transition-state theory on HSE06-D3(BJ)//r2SCAN+rVV10 with a ωB97M-V cluster correction predicts that the etch step (*Si)SiF3 + *Ge-F → *Si + *Ge + SiF4(g) (SiF4 leaving, with a neighbour's F; once the site has reacted with 2 F2) on F-terminated Si0.5Ge0.5(100)-(2×1) surface with one F per dimer atom (starting bonds around one Si of the site, in Å: r(Si–F) = 1.56, 1.59 and 1.60, r(Si–Si) = 2.34, lateral cell area 1.22 nm²) (remark: r2SCAN+rVV10 missed its lab check on barriers; one random arrangement of the alloy) has a base-10 logarithm of the rate constant over the barrier, in s⁻¹, at 25 °C of -0.1, a base-10 logarithm of the rate constant over the barrier, in s⁻¹, at 250 °C of 5.6 and a base-10 logarithm of the rate constant over the barrier, in s⁻¹, at 600 °C of 8.6.

transition-state theory on ωB97M-V//r2SCAN+rVV10 gives the etch step (*O)3Si(OH) + HF(g) + HF(g) → (*O)3SiF + HF(g) + H2O(g) (HF replacing OH, with a second HF as the proton's relay) on α-cristobalite SiO2(101) with 4.9 single silanols per nm² (1.63 nm² cell) (remark: r2SCAN+rVV10 missed its lab check on barriers; the products lie above the transition state) a log10 of the first-order rate constant in s⁻¹ for reaction of the adsorbed reactant at 25 °C of -1.8, a log10 of the first-order rate constant in s⁻¹ for reaction of the adsorbed reactant at 250 °C of 3.9 and a log10 of the first-order rate constant in s⁻¹ for reaction of the adsorbed reactant at 600 °C of 6.8.